Task: estimate the WC result for ordered Hf$_{0.5}$Zr$_{0.5}$N [C2/m].
Answer: DOS within ~0.4 eV of E$_F$ 0.318 states/eV per atom

Task: estimate the DFT (PBEsol) result for a neutral H interstitial ($\mathrm{H_{i}}$) in hexagonal diamond silicon (36-atom cell, from the pure elements).
Answer: formation enthalpy 1.42 eV

Task: estimate the WC result for a L10 PtPd(101) slab [P4/mmm] (11.4 Å film).
Answer: DOS within ~0.2 eV of E$_F$ 2.055 states/eV per atom

Q: What does PW91 give for a scheelite-type silver perrhenate(001) slab (8.7 Å film)?
A: The electron affinity (EA) is 5.03 eV.

Task: estimate the PBE+D3(BJ) result for Pb incorporated on the In sublattice (PbIn) (site 2 of 2) in epsilon-indium monoselenide (under +1.5% of biaxial strain in the (0001) plane, 1 in 16).
Answer: cell parameter a 4.085 angstrom, unit-cell edge length c 16.42 angstrom, average of the 4 shortest interatomic distances from the doping site 2.861 angstrom and relative variation of the volume per atom 0.363 %

Q: What does DFT (r2SCAN) give for a (110) slab of stishovite (silica) [P4$_2$/mnm] (14.8 Å film)?
A: The γ$_{surf}$ is 1.46 J/m².
When SiO2 (phase not stated) is measured, the mean surface energy is 0.307 J/m² (silica).

Task: estimate the HSE06@PBE result for the (001) surface of NaSbO2 [C2/c] (4.4 Å film).
Answer: electron affinity (EA) 2.02 eV

Q: What does PET-MAD-S 1.6 (machine-learned potential) give for HfTiSi4 [Amm2]?
A: The enthalpy of formation is -0.54 eV per atom.

Q: What does PBE+D3(BJ) give for a 2D form of MoSeTe [R3m] (2 layers)?
A: The cleavage energy is 0.65 J/m².

Task: estimate the PBE+D3(BJ) result for a neutral Ti vacancy defect (VTi) in titanium trisulfide [P2$_1$/m] (under -1% of biaxial strain in the (001) plane, 32-atom cell, Ti-rich).
Answer: formation enthalpy 6.75 eV

Q: What does WC give for a neutral N vacancy defect (VN) (next to 2 Mo, 3 Ta and 1 W) in MoWTaN$_3$ [Pmn2$_1$] (24-atom cell, from the pure elements) (remark: doubtful: it includes the strain energy of another functional's geometry)?
A: The formation enthalpy is 2.59 eV.

Task: estimate the DFT (r2SCAN) result for Cu incorporated on the Co sublattice (CuCo) in CaF2-type cobalt disilicide (1 in 8).
Answer: DOS within ~0.4 eV of E$_F$ 0.259 states/eV per atom

Q: What does DFT (r2SCAN) give for Pd incorporated on the Ni sublattice (PdNi) in NiLaMg$_2$ [Cmcm] (25% Pd)?
A: The DOS within ~0.4 eV of E$_F$ is 0.576 states/eV per atom.

Task: estimate the DFT (PBE) result for an InScY$_2$N$_4$(010) slab [C2/m] (5.0 Å film).
Answer: ionization potential 2.98 eV

Task: estimate the r2SCAN+D3(BJ) result for an In$_6$SbAs$_2$P$_3$(10$\bar{1}$0) slab [P31m] (13.0 Å film).
Answer: calculated smallest direct gap 1.209 eV

Q: What does DFT (PBE) give for a neutral native Si interstitial ($\mathrm{Si_{i}}$) in alpha-silicon nitride (28-atom cell, Si-rich)?
A: The formation enthalpy is 5.82 eV.

Q: What does PBEsol+D3(BJ) give for a 2D form of 2H-tin disulfide [P$\bar{3}$m1] (1 layer)?
A: The enthalpy of formation is -0.49 eV per atom.

Task: estimate the LDA (VWN) result for Nb incorporated on the Zr sublattice (NbZr) in Ti$_2$ZrN$_3$ [P$\bar{3}$m1] (25% Nb).
Answer: DOS within ~0.4 eV of E$_F$ 0.412 states/eV per atom

Task: estimate the DFT (PBEsol) result for ThIr2Si2 [P4/nmm].
Answer: DOS within ~0.4 eV of E$_F$ 0.513 states/eV per atom

Q: What does DFT (PBEsol) give for a neutral Ag vacancy defect (VAg) in Ag$_2$Na [Fd$\bar{3}$m] (24-atom cell, Ag-rich) (remark: doubtful: it includes the strain energy of another functional's geometry)?
A: The formation enthalpy is 1.04 eV.

Task: estimate the hybrid DFT (HSE06) result for Ga$_3$In$_3$As$_5$Sb [P3m1].
Answer: calculated gap between the highest occupied and lowest unoccupied levels 0.067 eV

Task: estimate the PBE+D3(BJ) result for a 2D form of beta-lead(II) oxide [Pbcm] (1 layer).
Answer: ionization potential 4.73 eV

Task: estimate the DFT (PBEsol) result for Ge$_3$SnSi$_2$N$_8$ [C2].
Answer: m$_e$* 0.27 mₑ

Task: estimate the vdW-DF-cx result for the (110) surface of NbRu2Al [Fm-3m] (4.3 Å film).
Answer: DOS within ~0.2 eV of E$_F$ 0.797 states/eV per atom